Calculated properties

r2SCAN run on orthorhombic strontium zirconium oxide (space group Pnma, #62) finished: computed energy band gap = 4.3 eV
HSE06 run on cubic strontium fluoride (space group Fm-3m, #225), relaxed from Pnma (remark: doubtful: a label or description may not fit the structure that was computed) finished: computed energy band gap = 9.0 eV